DFT (PBE) run on V4GeS8 in F-43m finished: D(E) averaged from about 0.4 eV below to about 0.4 eV above E_F = 0.474 states/eV per atom, spin polarization near E_F = -21.26 %, largest atomic spin magnetic moment = 0.852 μB [experiment: ordered moment = 0.5 μB (for V, neutron diffraction)]
WC run on Co₃NiSi₈ in R3̄m finished: D(E) averaged from about 0.4 eV below to about 0.4 eV above E_F = 0.278 states/eV per atom